Task: estimate the PBEsol result for intermetallic SrZrCo₂ (No. 123).
Answer: density of states within about 0.2 eV of the Fermi level 0.756 states/eV per atom, mean Fermi velocity 2.364 10⁵ m/s, spin polarisation near the Fermi level -6.05 % and largest spin moment on one atom 0.283 μB